diamond-cubic germanium, O$_{Ge}$ defect, at the experimental lattice constant, q = -2, point group Cs by HSE => average O–Ge bond length (2 bonds of the defect O, 64-site supercell, single k-point) 1.813 Å